{"compound": "HfAg₃NaSe₄", "space_group": "P4̄3m", "method": "DFT-LDA", "E_f [eV/atom]": -0.64}
{"compound": "SrAl₂SiSn", "space_group": "P3m1", "method": "r²SCAN+SOC", "E_f [eV/atom]": -0.31}